Simulation summary

At the r2SCAN level, the symmetric tilt grain boundary in hcp Zr with tilt axis [1-100] and grain boundary plane (22-43) (remark: may depend on the cell's size) shows a shortest Zr-Zr distance of 2.88 Å.